Compound; Symmetry; Case; Functional; Remark; Result
3C-SiC; F-43m; K on Si's site, charge +1, 2 unpaired electrons, no free-carrier scattering, 1e20 defects/cm³; r²SCAN + T-matrix and Boltzmann transport; "this method missed its lab check on dopants that give free carriers; the defect's scattering is probably a little low; leaves out scattering by the defect's spin or reorientation"; "mean phonon-defect scattering rate from the force-constant change alone (2 THz) 0.85 ns⁻¹; mean phonon-defect scattering rate from the force-constant change alone (3 THz) 6.0 ns⁻¹; mean phonon-defect scattering rate from the force-constant change alone (4 THz) 41 ns⁻¹; mean phonon-defect scattering rate from the force-constant change alone (6 THz) 250 ns⁻¹; mean phonon-defect scattering rate from the force-constant change alone (8 THz) 130 ns⁻¹; mean phonon-defect scattering rate from the force-constant change alone (12 THz) 94 ns⁻¹"
beta-Ga2O3; C2/m; Mg on Ga's site, octahedral Ga site, charge -1, no free-carrier scattering, 1e20 defects/cm³; HSE06 (partly with r²SCAN force constants) + T-matrix and Boltzmann transport; "the same calculation in r2SCAN missed its lab check on dopants that give free carriers; the defect's scattering is probably a little low; the longest shear waves are probably too slow"; mean phonon-defect scattering rate from the force-constant change alone (1 THz) 0.027 ns⁻¹
wurtzite GaN; P63mc; Se on N's site, charge +1, no free-carrier scattering, 1e20 defects/cm³; r²SCAN + T-matrix and Boltzmann transport; "this method missed its lab check on dopants that give free carriers; the defect's scattering is probably a little low"; "mean phonon-defect scattering rate from the force-constant change alone (1 THz) 0.024 ns⁻¹; mean phonon-defect scattering rate from the force-constant change alone (1.5 THz) 0.14 ns⁻¹; mean phonon-defect scattering rate from the force-constant change alone (2 THz) 0.57 ns⁻¹; mean phonon-defect scattering rate from the force-constant change alone (3 THz) 6.7 ns⁻¹; mean phonon-defect scattering rate from the force-constant change alone (4 THz) 78 ns⁻¹; mean phonon-defect scattering rate from the force-constant change alone (6 THz) 49 ns⁻¹"